First-principles data

compound & case & method & remark & activation barrier (from the adsorbed state) [eV] & transition-state energy (relative to the separated reactants) [eV] & reverse barrier (from the adsorbed products) [eV] \\
\hline
hydrogen-passivated Si$_{0.5}$Ge$_{0.5}$(100)-2×1 surface with a single H bonded to every dimer atom & etch step (*Ge)(*Si)Si(OH)2 + H2O(g) + H2O(g) → (*Si)Si(OH)3 + *GeH + H2O(g) (H2O breaking the Si-Ge back bond, with a second H2O as the proton's relay; once the site has reacted with 1 H2O), at the Si that loses its 2.40 Å bond, starting from O at 1.64 and 1.65 Å, Si at 2.36 Å and Ge at 2.40 Å, 1.22 nm² surface cell & HSE06-D3(BJ)//r²SCAN+rVV10 & r2SCAN+rVV10 missed its lab check on barriers; one random arrangement of the alloy & 1.35 & 0.31 & 1.14 \\